r2SCAN meta-GGA gives a tungsten atom occupying a germanium lattice site in Bi2Ge3O9 (P63/m) (1 in 6) (remark: doubtful: it includes the strain energy of another functional's geometry) an energy of substitution of 0.93 eV.
N12 gives the (10-10) surface of Rh2Ga2Ge (P-3m1) (10.7 Å film) a calculated band gap of 0.00 eV.
PBEsol+D3 predicts that neutral antisite selenium on the sulfur sublattice (site 3 of 4) in SnSSe (P3m1) (36-atom cell, from the pure elements) (remark: doubtful: it includes the strain energy of another functional's geometry) has an E_form of 0.18 eV.
HSE06 hybrid DFT predicts that Ba5Ca(110) (Amm2) (9.1 Å film) (remark: doubtful: the cells may differ in a second way, such as a distortion that only some of them made, so their differences needn't come from the stated change) has an E_vac − EF of 2.28 eV.
r2SCAN meta-GGA gives the neutral boron interstitial in AgCu4Al3 (Pmma) (32-atom cell) a largest displacement magnitude among host-lattice atoms of 0.600 angstrom.
r2SCAN meta-GGA gives InSbTe4(010) (C2/m) (4.3 Å film) an ionisation energy of 4.30 eV.
DFT (PBEsol) gives Ta3NbW2Ru2 (Pmm2) (remark: doubtful: the average over energy may be far from the value at the Fermi level itself, and can even change the other way) a D(E) averaged from about 0.4 eV below to about 0.4 eV above EF of 0.563 states/eV per atom.
r2SCAN meta-GGA gives Si substituting for Ga in MgLaPd2Ga (I-4m2) (1 in 5) a D(E) averaged from about 0.4 eV below to about 0.4 eV above EF of 0.572 states/eV per atom.